| formula | symmetry | system | functional | remark | result |
|---|---|---|---|---|---|
| La2SbSe | P4/mmm | neutral La vacancy (next to 2 Sb and 4 Se), 32-atom cell, from the pure elements | r²SCAN | - | formation energy 2.69 eV |
| Al₄Ga₄N₇P | Cm | neutral interstitial P (Pᵢ), 32-site supercell | HSE12 | doubtful | net spin moment of the cell 0.000 μB; largest spin moment on one atom 0.135 μB |
| CoTiGe | Pnma | - | PET-OMat-S (machine-learned potential) | - | elastic Debye temperature 442.6 K |
| GdSnO | P4/nmm | neutral O vacancy, 24-atom cell | PBEsol | doubtful | density of states within about 0.4 eV of the Fermi level 0.598 states/eV per atom; net spin moment of the cell 56.8 μB |
| KScTi2O6 | C2/c | (001) surface, 5.9 Å film | HISS | - | theoretical band gap 6.03 eV |
| Cu₄Ni₃Co | R3m | - | MACE-MPA-0 (machine-learned potential) | without LO-TO splitting | highest zone-center phonon 264 cm-1 |
| Cu₂Pt₉Co | P4/mmm | neutral Pt-site vacancy (V_Pt) (site 4 of 4), pure-element reservoirs, 48-atom supercell | r²SCAN | - | formation energy 1.59 eV |
| OsLiF₆ | R-3 | (10-10)-oriented surface, 4.6 Å thick layer | mBEEF | - | magnetic moment 0.38 μB/atom |
| Ni₄YSb₂ | P4₂/mnm | (100)-oriented surface, 11.1 Å thick layer | HISS+SOC | doubtful: it includes the strain energy of another functional's geometry | surface energy 1.23 J/m2 |
| In₆P₃As₂Sb | P1 | - | r2SCAN+D3(BJ)-ATM+SOC | - | theoretical widest gap near the Fermi level 0.278 eV; theoretical gap between filled and empty levels 0.278 eV |
| WV2O6 | P42/mnm | Sc substituting for W, 1 in 4 | r2SCAN+rVV10 | - | density of states within about 0.4 eV of the Fermi level 0.350 states/eV per atom; spin polarisation near the Fermi level 99.40 %; net spin moment of the cell 13 μB; largest spin moment on one atom 1.498 μB |
| 2H-NbS₂ | - | substitutional W on the Nb site (W_Nb), 1/8 substitution | LDA | doubtful: it includes the strain energy of another functional's geometry | substitution energy 0.73 eV |
| Pt₆MnY | P4/mmm | neutral Mn-site vacancy (V_Mn), 32-site supercell | PBEsol | - | density of states within about 0.4 eV of the Fermi level 0.795 states/eV per atom; spin polarisation near the Fermi level 12.54 %; net spin moment of the cell 12.16 μB; largest spin moment on one atom 3.841 μB |
| GaAlLi₂TeSe₃ | P1 | - | PBE0 | doubtful: it includes the strain energy of another functional's geometry | energy of mixing from Li2AlGaTe4 and Li2AlGaSe4 in the Pc structure 10.43 meV/atom |
| MgCd3STe3 | P3m1 | (11-20) surface, 11.1 Å film | optB86b-vdW | doubtful: it includes the strain energy of another functional's geometry | surface energy 0.30 J/m2 |
| LiNaCs₂Ge₂F₁₂ | C2 | - | AM05 | doubtful: it includes the strain energy of another functional's geometry | formation energy -2.68 eV/atom |